Calculated properties

## Ni6Co4CuAl (Imm2)
r2SCAN results
remark: doubtful: it includes the strain energy of another functional's geometry
alloy formation enthalpy from the Immm parent compounds Ni6Cu5Al and Ni6Co5Al: 22.34 meV per atom